Computed values

tin(IV) selenate (Sn(SeO4)2) [P-3] / r²SCAN+rVV10 (remark: no self-trapped carrier was found) / EST (electron): 0.00 eV
Ga2SnTe [I-42d] / r²SCAN+rVV10 / volume: 29 Å³ per atom
spinel CuCr2Se4(1 0 0) surface / RPBE / adsorption energy of atomic hydrogen at the GGA-RPBE level: -0.04 eV / E_ads of OH (RPBE): 0.45 eV / energy of adsorption of H minus that of OH using the Hammer–Hansen–Nørskov revised PBE (RPBE) functional: -0.49 eV
K3GaS3(1 0 -2) surface [P21/c] / r2SCAN meta-GGA / γ_surf: 0.3 J m-2
Sc5O6 [C2/m], (131) surface / r²SCAN+rVV10 / γ_surf: 1.3 J m-2
SrZrTeO6 [P312] / HSE06 hybrid DFT / net spin moment: 0.0 μB/atom
Ba2BeP2(0 1 0) surface [Ibam] / r2SCAN meta-GGA / γ_surf: 0.3 J m-2
Li3Ag7Sn2 [Fmmm] / r2SCAN meta-GGA / mass density: 7.98 g/cc / formation energy ΔEcp relative to the most competing phases: 23 meV atom⁻¹ / cohesive energy of the solid: 2.78 eV atom⁻¹ / N(EF): 0.23 per eV per atom
Be2GeSiN4 [I-4] / r2SCAN meta-GGA / net spin moment: 0.0 μB/atom
CdBeTe2 [Pna21] / HSE06 hybrid DFT / enthalpy of formation: -0.5 eV atom⁻¹
GaAlN2(1 0 0) surface [Pna21] / band alignment in G0W0 (on r²SCAN's bands) / E_vac − E_VBM at the G0W0 level: 7.40 eV / electron affinity χ of the lowest-energy surface from G_0W_0: 2.46 eV
HfTeO5 [P21/c] / r2SCAN meta-GGA / mass density: 7.60 g/cc / formation energy ΔEcp relative to the most competing phases: 36 meV atom⁻¹ / cohesive energy of the solid: 5.41 eV atom⁻¹
Ag2HgGeTe2S2 [C2] / r2SCAN meta-GGA / high-frequency dielectric constant ε∞ (r2SCAN): 9.67
SrMg8Zn4 [I4/mmm], (100) surface / r2SCAN meta-GGA / γ_surf: 0.8 J m-2
TaWB2 [Amm2] / r2SCAN meta-GGA / shear elastic modulus: 216 GPa / tensile modulus: 532 GPa
ZnPSeS2 [C2/m] / HSE06 hybrid DFT / calculated smallest direct band-gap energy Eg,dir: 3.10 eV